First-principles data

Y2Mn2CoRuGe4 in C222, no. 21; DFT-PBEsol; v_L (polycrystal): 5.399 km/s; transverse elastic wave velocity in the polycrystal: 2.939 km/s; Debye temperature Θ_D from the average sound velocity: 384.9 K